{"compound": "MoBr₂* dissociation to MoBr* + Br* on B/Mo(110) with 23.2 B atoms/nm²", "system": "simulation cell of 1.12 nm² in the surface plane", "method": "optB88-vdW//rev-vdW-DF2", "remark": "the same calculation in rev-vdW-DF2 missed its lab check on clean surfaces' barriers; no saddle, as the path falls straight to the products", "energy of the proposed path's top above the adsorbed reactant [eV]": 0.00, "energy of the proposed path's top above the separately adsorbed products [eV]": 0.40}